Computed values

With r2SCAN+rVV10, we obtain for the band of the N-H stretch of hydrogen-bonded NH bonded to two Si (one mode per cell) at the reacting site before the step O-H* + SiMe3(NMe2) → O-SiMe3* + HNMe2 on β-Si3N4(0001) with 6.0 OH/nm² and 6.0 NH/nm² (1.5 nm² supercell) (remark: such values missed their lab check in r2SCAN+rVV10; rough for a hydrogen-bonded group) an anharmonic wavenumber (Morse estimate) of 3240 cm-1.
Calculations on C on Al's site in wurtzite AlN (P63mc) (net spin 1 μB at charge -2 and 0 μB at charge -3, in a metastable form at charge -3) with DD-r2SCAN (remark: it has rearranged away from the named sites; one charge is never the lowest (negative U)) yield a mass-weighted displacement ΔQ between the charge states (-2/-3) of 6.62 amu^½ Å and a largest displacement of an atom between the charge states (-2/-3) of 1.37 Å.
With RPBE//rev-vdW-DF2, we obtain for Al(CH3)2Cl adsorbed on the CH3O-precovered Al-terminated Al3Ta(110) surface (8.6 CH3O/nm²) (1.4 nm² surface supercell) (remark: the same calculation in rev-vdW-DF2 missed its lab check on clean surfaces; an adsorbed state may be short-lived; the layer has a lower arrangement that the search missed; it binds differently on the clean surface) a change in adsorption energy from the clean surface (positive if weaker) of 0.84 eV.
Calculations on the reaction of the F⁻ anion with Al(OH)F(H2O)–NHAl(OH)2(H2O) (model compound for AlN) that cleaves the Al–N linkage in water (1 M etchant, 3 more waters treated explicitly, bond from the metal to the incoming group forms first) with PBE0-D3(BJ)/SMD//B3LYP-D4 (remark: this method missed its lab check; the change with temperature is unreliable; the metal has fewer neighbors than in many solids, so may react far more easily than its film; the metal may hold too few waters; ωB97M-V's barriers on metals are below measured ones; forms with a further bridge, which can be much lower, were left out) yield a log10 of the Eyring rate per bond in s⁻¹ (80 °C, 1 mol/L of etchant) of 6.7.